Calculated properties

We ran r2SCAN on Mg₃Zn₁₁ (space group Immm) and found that its mean Mg Bader volume is 6.5 Å3 and its mean Zn Bader volume is 18.5 Å3.